Computed values

Crystal; Symmetry; Theory; Calculated band gap E_g [eV]
monoclinic calcium selenite (CaSeO3); P2_1, monoclinic; HSE; 5.53